{"formula": "B1 Li1 Pt3", "sg": "P-62m", "xc": "DFT (r2SCAN)", "energy of formation [eV per atom]": -0.42}
{"formula": "Pb solute in Cu under −0.5 GPa at T = 400 °C", "xc": "Our DFT code (LDA)", "remark": "positive pressure is hydrostatic tension", "solute's relaxation volume [Å³]": 13.6, "attempt frequency [THz]": 2.23, "activation energy of the solute's diffusion [eV]": 1.58, "log10 of the solute's D in cm²/s": -13.90}
{"formula": "Tl solute in Cu under +0.9 GPa at T = 230 °C", "xc": "Our DFT code (LDA)", "remark": "positive pressure is hydrostatic tension", "solute-vacancy binding energy [eV]": 0.471, "solute's relaxation volume [Å³]": 11.8, "activation energy of the solute's diffusion [eV]": 1.69, "log10 of the solute's D in cm²/s": -19.00}
{"formula": "Tb₃Al₆C₆H₂", "sg": "R-3m", "xc": "DFT (r2SCAN)", "density [g/cm³]": 5.63, "energy above competing phases [meV/atom]": 15, "states at Fermi level [per eV per atom]": 0.09}
{"formula": "Co1 Si2 Y1", "sg": "Cmcm", "xc": "DFT (r2SCAN)", "density [g/cm³]": 5.26, "energy above competing phases [meV/atom]": -6, "cohesive energy [eV/atom]": 5.29, "states at Fermi level [per eV per atom]": 0.44}
{"formula": "Cu on Pt(111)", "xc": "VASP (RPBE)", "d-band centre [eV]": -1.81, "lowest exchange energy with the second layer [eV]": -0.65, "height of OH above the scaling line [eV]": -0.54, "overpotential of oxygen reduction [V]": 1.81}
{"formula": "As2 Cu2 Gd1 Li1", "sg": "P-3m1", "xc": "DFT (r2SCAN)", "share of the equilibrium shape on {0001} [%]": 22}
{"formula": "Sm2Ti2O7", "sg": "Fd-3m", "xc": "DFT (r2SCAN)", "shear modulus [GPa]": 107, "Young's modulus [GPa]": 274}
{"formula": "Br1 Cl1 Co1", "sg": "Pmm2", "xc": "r2SCAN+rVV10", "net moment [μB per atom]": 0.00}
{"formula": "LiBiOCl2", "sg": "P4/nmm", "case": "(001) surface", "xc": "r2SCAN+rVV10", "surface energy [J/m²]": 0.15}
{"formula": "Si: silicon with 2 Si removed, in charge state +1, structure 81c871", "xc": "Our DFT code (PBEsol)", "energy from the start [eV]": -1.25}
{"formula": "Pa3 U1", "sg": "Pm-3m", "xc": "DFT (PBE)", "density [g/cm³]": 15.78, "cohesive energy [eV/atom]": 6.68, "states at Fermi level [per eV per atom]": 2.48}